{"formula": "initially bare Cu(100), then modified (added Cl: 3.9 per nm²)", "case": "recoil ejection of Cu from the surface, kick along the outward normal to the Cu atom, which has 8 Cu-Cu and 1 Cu-Cl bonds to the surface and lies 1.69 Å below the highest atom, 1.01 nm² cell at 0 K", "xc": "r2SCAN+rVV10 on r2SCAN geometries", "remark": "the same calculation in r2SCAN missed its lab check on differences between elements' cohesive energies", "rigid dissociation energy for loss of neutral Cu (no atoms relaxed) [eV]": 4.67}
{"formula": "2×1-reconstructed Si₀.₅Ge₀.₅(100) with one H on each dimer atom, modified by H-to-Cl replacement at 6.5 per nm²", "case": "recoil ejection of GeCl from the surface, kick along the outward normal to the group GeCl as a whole, which has 3 Ge-Si bonds to the surface and whose Ge lies 2.09 Å below the highest atom, 1.22 nm² cell at 0 K", "xc": "PBEsol on r2SCAN geometries", "remark": "not checked against measurements", "ΔE for removal of neutral GeCl to infinity (all atoms frozen) [eV]": 5.38}
{"formula": "fluorinated rutile GeO2(110), with 5.6 terminal F and 5.6 bridging F per nm²", "case": "recoil ejection of O from the surface, kick along the outward normal to the O atom, which has 3 O-Ge bonds to the surface and lies 1.85 Å below the highest atom, 1.07 nm² cell at 0 K", "xc": "HSE06 on r2SCAN geometries", "remark": "not checked against measurements", "rigid dissociation energy for loss of neutral O (no atoms relaxed) [eV]": 7.64}
{"formula": "rearranged form of bare monoclinic HfO2(001), then modified (O replaced by S: 2.8 per nm²)", "case": "recoil ejection of S from the surface, kick along the outward normal to the S atom, which has 2 S-Hf bonds to the surface and is outermost, 1.06 nm² cell at 0 K", "xc": "RPBE on r2SCAN geometries", "remark": "not checked against measurements", "rigid dissociation energy for loss of neutral S (no atoms relaxed) [eV]": 7.24}
{"formula": "initially clean Mo(100) with 2.5 F atoms added per nm²", "case": "recoil ejection of Mo from the surface, kick along the outward normal to the Mo atom, which has 9 Mo-Mo and 1 Mo-F bonds to the surface and lies 1.70 Å below the highest atom, 0.79 nm² cell at 0 K", "xc": "RPBE on r2SCAN geometries", "remark": "the same calculation in r2SCAN missed its lab check on differences between elements' cohesive energies", "rigid dissociation energy for loss of neutral Mo (no atoms relaxed) [eV]": 6.78}
{"formula": "Si(111) with one chemisorbed hydrogen atom on every atop site", "case": "recoil ejection of H from the surface, kick 25° from the outward normal at a random open azimuth to the H atom, which has 1 H-Si bond to the surface and is outermost, 1.15 nm² cell at 0 K", "xc": "HSE06 on r2SCAN geometries", "remark": "the same calculation in r2SCAN missed its lab check on differences between elements' cohesive energies", "rigid dissociation energy for loss of neutral H (no atoms relaxed) [eV]": 3.50}
{"formula": "bare TiN(100) modified by 3:1 Cl-for-N replacement (2.8/nm²)", "case": "recoil ejection of TiCl2 from the surface, kick along the outward normal to the group TiCl2 as a whole with ligands that it shared with its neighbours, which has 3 Ti-N and 5 Cl-Ti bonds to the surface and whose Ti lies 2.69 Å below the highest atom, 0.71 nm² cell at 0 K", "xc": "r2SCAN+rVV10 on r2SCAN geometries", "remark": "not checked against measurements", "ΔE for removal of neutral TiCl₂ to infinity (all atoms frozen) [eV]": 9.80}